Formula, Symmetry, Functional, ΔH_f [eV per atom]
NaPbMgCl₆, "P3̄1c, trigonal", r2SCAN+rVV10, -1.7
C₁₀H₈Cl₂O₄, "P1̄, triclinic", r2SCAN+rVV10, -0.4
CoNi₂GeH, "P4/mmm, tetragonal", r²SCAN, -0.1
ZrNb₅C₅, "C2/m, monoclinic", r²SCAN, -0.7
Ca₂La₂In₂N, "I4₁/amd, tetragonal", r²SCAN, -0.8
Y2RuAu, P4/mmm, r²SCAN, -0.6
ScTiIr, "Pnma, orthorhombic", r²SCAN, -0.9
Au6Ga2Al, P-62m, r²SCAN, -0.1
K₂HgPo, "Fm3̄m, cubic", r2SCAN+rVV10, -0.8
WNi₂Pd₆, "C2/m, monoclinic", r²SCAN, 0.0
KAgCdS₂, "P2/c, monoclinic", r2SCAN+rVV10, -0.8
ScRuSn, "Cmcm, orthorhombic", r²SCAN, -0.6